DFT-HSE06 gives F on C's site next to a vacancy of C in 4H-SiC (space group P63mc) (on the quasi-cubic site of C and the quasi-cubic site of C, net spin 0 μB at charge +1 and 1 μB at charge 0, in a metastable form at charge +1) a (1+/0) CTL above the VBM of 2.02 eV and a (1+/0) CTL below the CBM of 1.12 eV. dielectric-dependent range-separated hybrid r2SCAN gives CO on Se's site in free-standing monolayer 1T-PtSe2 (remark: an unsure charge correction; such values missed their lab check) a (2+/1+) CTL above the VBM of -0.18 eV, a (2+/1+) CTL below the CBM of 2.66 eV and an ε(+2/+1) vs. vacuum of -6.63 eV. DFT-r2SCAN gives a Ge_Zn center in zinc telluride (ZnTe) (lowest-energy configuration for each charge state) (remark: not checked against measurements) a (2+/1+) CTL above the VBM of 0.20 eV, a ∂(ε(+2/+1) − E_VBM)/∂P of -3 meV/GPa and a ∂(E_CBM − ε(+2/+1))/∂P of 104 meV/GPa. r2SCAN+rVV10 + SOC predicts that an adatom of Ni on free-standing puckered monolayer SnSe (remark: the same atoms are lower as another defect; an unsure charge correction; such values missed their lab check) has a (2+/1+) CTL above the VBM of -0.01 eV, a (2+/1+) CTL below the CBM of 1.31 eV and an ε(+2/+1) vs. vacuum of -4.65 eV. DD-r2SCAN predicts that an Al_i center in alpha-aluminum oxide (space group R-3c) (total magnetic moment 0 μB for q = +1 and 1 μB for q = 0, metastable configuration at q = +1) has a (1+/0) CTL above the VBM of 8.12 eV and a (1+/0) CTL below the CBM of 2.02 eV. DFT-HSE06 gives N on O's site next to interstitial Li in alpha-quartz SiO2 (space group P3221) (in its lowest form at each charge) (remark: not checked against measurements) a (1+/0) CTL above the VBM of 2.30 eV, a ∂(ε(+1/0) − E_VBM)/∂P of 29 meV/GPa and a ∂(E_CBM − ε(+1/0))/∂P of 76 meV/GPa. DD-r2SCAN gives Hf_Al-Ga_Al in aluminum nitride (AlN) (lowest-energy configuration for each charge state) (remark: not checked against measurements) a (1+/0) CTL above the VBM of 5.45 eV, a ∂(ε(+1/0) − E_VBM)/∂P of 10 meV/GPa and a ∂(E_CBM − ε(+1/0))/∂P of 33 meV/GPa. HISS predicts that F_O-Ba_Hf in monoclinic hafnia (space group P2_1/c) (O site with Hf coordination number 3 and average bond distance 2.08 Å, supercell moment 1 μB for charge 0, 0 μB for charge -1) (remark: one charge is never the lowest (negative U); this method missed its lab check) has a (0/1−) CTL above the VBM of 1.82 eV and a (0/1−) CTL below the CBM of 4.76 eV. DFT-HSE06 predicts that a Pt_i center in gallium arsenide (GaAs) (lowest-energy configuration for each charge state) has a (1+/0) CTL above the VBM of 0.23 eV, a ∂(ε(+1/0) − E_VBM)/∂P of -24 meV/GPa and a ∂(E_CBM − ε(+1/0))/∂P of 141 meV/GPa. r2SCAN with HSE06 band edges gives a Pt_La center in rhombohedral LAO (remark: spin-orbit coupling matters here, and is left out; less sure for a partly filled d or f shell; r2SCAN misplaces the host's 4f levels; the host's gap may be too narrow) a (3+/1+) CTL above the VBM of 0.71 eV, a (3+/1+) CTL below the CBM of 4.61 eV, a (1+/0) CTL above the VBM of 1.47 eV, a (1+/0) CTL below the CBM of 3.85 eV, a (0/1−) CTL above the VBM of 2.62 eV and a (0/1−) CTL below the CBM of 2.70 eV. PBEsol on r2SCAN geometries gives an extra Ni atom in amorphous SiOₓ with x = 1.75 (mean over cells' lowest sites) (remark: not checked against measurements; the glass is a bond-switching model; inside a band) a (2+/1+) CTL above the VBM of -0.42 eV. DD-r2SCAN gives Mn_i-Au_Si in silicon (Si) (lowest-energy configuration for each charge state) a (0/1−) CTL above the VBM of 0.82 eV, a ∂(ε(0/-1) − E_VBM)/∂P of 3 meV/GPa and a ∂(E_CBM − ε(0/-1))/∂P of -20 meV/GPa. G0W0@r2SCAN + r2SCAN+rVV10 relaxation energies predicts that a Ru_i center in BiSbTe3 (space group P2/m) (chemically ordered alloy) (remark: an unsure finite-size correction; a lower state may be missing; spin-orbit coupling matters here, and is left out; less sure for a partly filled d or f shell; a charge may not be stable; not converged with the cell's size; not checked against measurements) has a (2+/1+) CTL above the VBM of 0.32 eV. DD-r2SCAN gives In on C's site in C (space group Fd-3m) (net spin 2 μB at charge +1 and 1 μB at charge 0) a (1+/0) CTL above the VBM of 0.86 eV and a (1+/0) CTL below the CBM of 4.72 eV. DD-RSH-CAM predicts that a Co_Al center in ordered In0.25Al0.75P (space group P-43m) (chemically ordered alloy) (remark: less sure for a partly filled d or f shell; a charge may not be stable; this method missed its lab check) has a (1+/0) CTL above the VBM of 0.10 eV and a (1+/0) CTL below the CBM of 2.45 eV. r2SCAN+rVV10 with HSE06 band edges gives a Cr_Sb center in stibnite (antimony sulfide) (4c Wyckoff site, 5 S neighbors, mean distance 2.70 Å) (remark: less sure for a partly filled d or f shell; a charge may not be stable; the carriers may be the host's own; this method missed its lab check) a (1−/3−) CTL above the VBM of 1.57 eV and a (1−/3−) CTL below the CBM of 0.25 eV. DD-r2SCAN gives Al on Ga's site next to Li on Ga's site in wurtzite GaN (space group P63mc) (net spin 3 μB at charge +1 and 2 μB at charge 0) (remark: the same atoms are lower as another defect; the spin is unsure) a (1+/0) CTL above the VBM of 0.32 eV and a (1+/0) CTL below the CBM of 3.37 eV. DD-r2SCAN gives Mn on B's site in cubic BAs (space group F-43m) (in its lowest form at each charge) (remark: not checked against measurements) a (1+/0) CTL above the VBM of 0.08 eV, a ∂(ε(+1/0) − E_VBM)/∂P of 3 meV/GPa and a ∂(E_CBM − ε(+1/0))/∂P of -10 meV/GPa. r2SCAN with HSE06 band edges predicts that an Ag atom occupying a Ce lattice site in cubic ceria (remark: less sure for a partly filled d or f shell; r2SCAN misplaces the host's 4f levels; the host's gap may be too narrow) has a (4+/1−) CTL above the VBM of 1.08 eV and a (4+/1−) CTL below the CBM of 2.55 eV. DD-r2SCAN gives Ti_Hf-Mg_Hf in ordered Hf0.5Zr0.5O2 (space group Pc) (alloy with ordered site occupancies, energetically preferred defect structure taken separately for each charge) (remark: the pair may not be bound; its two charges lie on unlike sites or axes; not checked against measurements) a (2−/3−) CTL above the VBM of 4.45 eV, a ∂(ε(-2/-3) − E_VBM)/∂P of 24 meV/GPa and a ∂(E_CBM − ε(-2/-3))/∂P of -11 meV/GPa. r2SCAN+rVV10 predicts that Se-site Ru in free-standing 2H-MoSe2 single layer (remark: such values missed their lab check) has a (1+/0) CTL above the VBM of 0.25 eV, a (1+/0) CTL below the CBM of 1.33 eV, an ε(+1/0) vs. vacuum of -5.33 eV, a (0/1−) CTL above the VBM of 1.42 eV, a (0/1−) CTL below the CBM of 0.15 eV and an ε(0/-1) vs. vacuum of -4.16 eV. r2SCAN with HSE06 band edges predicts that a W_Ba center in rhombohedral BTO (remark: spin-orbit coupling matters here, and is left out; less sure for a partly filled d or f shell; the host's gap is unsure) has a (4+/3+) CTL above the VBM of 2.79 eV, a (4+/3+) CTL below the CBM of 1.17 eV, a (3+/2+) CTL above the VBM of 3.06 eV and a (3+/2+) CTL below the CBM of 0.90 eV. DD-r2SCAN predicts that a Tc_Ge center in argutite (germania) (lowest-energy configuration for each charge state) (remark: not checked against measurements) has a (2+/1+) CTL above the VBM of 0.84 eV, a ∂(ε(+2/+1) − E_VBM)/∂P of -2 meV/GPa and a ∂(E_CBM − ε(+2/+1))/∂P of 54 meV/GPa. DD-RSH-CAM predicts that Ca on B's site in zinc-blende BP (space group F-43m) (remark: this method missed its lab check) has a (0/1−) CTL above the VBM of 1.42 eV and a (0/1−) CTL below the CBM of 0.53 eV.